{"compound": "NbMoS4", "space_group": "Cm, No. 8", "system": "Bi replacing S (Bi_{S}) (site 1 of 4), 1 in every 24 substituted", "method": "vdW-DF-cx", "density of states within about 0.4 eV of the Fermi level [states/eV per atom]": 0.412}
{"compound": "CsCdI2Br", "space_group": "P4/mmm, No. 123", "method": "r2SCAN", "remark": "doubtful: the cell and its end members may not have kept one structure", "energy of mixing from CsCdBr3 and CsCdI3 in the Pm-3m structure [meV/atom]": 6.915}
{"compound": "Ge2Sc2Se5", "space_group": "P-3m1", "system": "sheet, 2 layers", "method": "rev-vdW-DF2", "ionization potential [eV]": 5.98}
{"compound": "KHgAs", "space_group": "P63/mmc, No. 194", "method": "PET-MAD-S 1.6 (machine-learned potential)", "formation energy [eV per atom]": -0.46}
{"compound": "antimony tritelluride", "space_group": "R-3m, No. 166", "system": "isolated sheet, 3L", "method": "PBE+D3(BJ)", "electron affinity [eV]": 4.29}
{"compound": "Bi2InSbTe6", "system": "neutral Te vacancy (next to 4 Bi, 1 In and 1 Sb) in a sheet, 20-atom cell, from the pure elements", "method": "r2SCAN", "remark": "doubtful", "formation energy [eV]": 1.80}
{"compound": "InGaTe5", "space_group": "I-4, No. 82", "method": "r2SCAN", "remark": "doubtful: it includes the strain energy of another functional's geometry", "formation energy [eV per atom]": -0.29}
{"compound": "LiGaO2", "space_group": "Pna21", "method": "WC", "computed band gap [eV]": 3.33, "expt.": "band gap = 5.2 eV"}